Simulation summary

We ran revPBE+D3(BJ) on Si3P4 in P63 (remark: doubtful: it includes the strain energy of another functional's geometry) and found that its formation energy is 0.13 eV per atom.
When C15 ZrFe2 is calculated with RPBE (remark: doubtful: it includes the strain energy of another functional's geometry), the formation energy is -0.25 eV per atom. When it is measured, the formation enthalpy is -75 kJ/mol.